formula  symmetry  case  expt.  theory  remark  result
B2 ScAg  Pm-3m  -  -  DFT (r2SCAN)  -  electronic DOS in a window of about ±0.2 eV centered on the Fermi energy 0.709 states/eV per atom; mean carrier speed at the Fermi energy 5.276 10⁵ m/s
C15 ZrZn2  -  -  -  WC  -  electronic DOS in a window of about ±0.2 eV centered on the Fermi energy 1.286 states/eV per atom
B11 ZrAg  P4/nmm  -1.5% biaxial strain in the (100) plane, other dimensions held  -  DFT (PBEsol)  -  electronic DOS in a window of about ±0.2 eV centered on the Fermi energy 0.548 states/eV per atom; mean carrier speed at the Fermi energy 5.041 10⁵ m/s; energy difference ΔE with respect to the unstrained lattice 7.490 meV per atom; average in-plane normal stress (+ tensile, − compressive) -4.286 GPa
Pb2FeNbO6  P4/mmm  +1.6% uniaxial strain along [001], other dimensions held  unstrained PbFe0.5Nb0.5O3 (alloy, rhombohedral perovskite, R3): ordered moment 0.8 μB (polycrystal, for Fe, 77 K, neutron diffraction)  DFT (LDA)  -  electronic DOS in a window of about ±0.2 eV centered on the Fermi energy 0.316 states/eV per atom; near-E_F spin polarization -45.18 %; highest spin magnetic moment among all atomic sites 3.043 μB
ZrSnTe4  -  nanosheet  -  DFT (LDA)  -  electronic DOS in a window of about ±0.2 eV centered on the Fermi energy 0.354 states/eV per atom
Hg6PAs  P-6m2  -  -  DFT (LDA)  -  electronic DOS in a window of about ±0.2 eV centered on the Fermi energy 0.447 states/eV per atom
HfTiSe2Te2  -  nanosheet  -  DFT (LDA)  -  electronic DOS in a window of about ±0.2 eV centered on the Fermi energy 0.385 states/eV per atom
α-LiBi  -  -  -  DFT (PBE)  -  electronic DOS in a window of about ±0.2 eV centered on the Fermi energy 0.336 states/eV per atom; mean carrier speed at the Fermi energy 12.61 10⁵ m/s; intraband plasma frequency ω_p (isotropic average) 8.271 eV; ħω_p,ab 9.280 eV; Drude ħω_p (c-axis component) 5.743 eV; orientation-averaged ρλ product 10.15 10⁻¹⁶ Ω m²
PdPtNi2Si4  Pm  uniaxial [010] strain of +1.5%  -  SCAN  -  electronic DOS in a window of about ±0.2 eV centered on the Fermi energy 0.244 states/eV per atom
SrPd2Ge2  I4/mmm  P = 8 GPa  -  DFT (PBE)  -  electronic DOS in a window of about ±0.2 eV centered on the Fermi energy 0.577 states/eV per atom
CoSb2Te4  -  nanosheet, under an in-plane biaxial strain of -0.75%  -  DFT (PBE)  doubtful  electronic DOS in a window of about ±0.2 eV centered on the Fermi energy 0.422 states/eV per atom
Co2Pd  P-3m1  -0.75% uniaxial strain along [0001]  -  DFT (PBE)  -  electronic DOS in a window of about ±0.2 eV centered on the Fermi energy 0.898 states/eV per atom; mean carrier speed at the Fermi energy 3.623 10⁵ m/s; near-E_F spin polarization -63.35 %; highest spin magnetic moment among all atomic sites 1.801 μB; energy difference ΔE with respect to the unstrained lattice 0.719 meV per atom; uniaxial stress σ (positive in tension) -2.233 GPa
A15 Mo3Si  Pm-3n  +3% shear strain between [110] and [001]  -  DFT (PBEsol)  doubtful  electronic DOS in a window of about ±0.2 eV centered on the Fermi energy 0.491 states/eV per atom
Pb2SrIrO6  Fm-3m  -  -  DFT (r2SCAN)  -  electronic DOS in a window of about ±0.2 eV centered on the Fermi energy 0.611 states/eV per atom
ferrous bromide  -  nanosheet  -  DFT (LDA)  -  electronic DOS in a window of about ±0.2 eV centered on the Fermi energy 1.115 states/eV per atom; near-E_F spin polarization -100 %; highest spin magnetic moment among all atomic sites 3.319 μB
RhCo  Pm-3m  -  -  rSCAN  -  electronic DOS in a window of about ±0.2 eV centered on the Fermi energy 0.699 states/eV per atom; mean carrier speed at the Fermi energy 5.088 10⁵ m/s; near-E_F spin polarization -76.56 %; highest spin magnetic moment among all atomic sites 2.275 μB